formula, case, theory, remark, shortest distance from the molecule's Cl to the surface's Ta [Å], height of the precursor's Mo above the undisturbed layer's top heavy atom [Å], net Bader charge of the adsorbed molecule [e]
distorted bare cubic TaN(100) surface, "MoCl5 adsorbed on a full inhibitor layer of 3-hexyne (bound by hexyne → C6H9* + ½ H2; 3.2 per nm²), less one molecule per cell,, supercell area of 1.54 nm²", r2SCAN+rVV10, its electronic state is in doubt; the ideal slab's distortion is peculiar to this cell, 2.42, -2.8, -1.61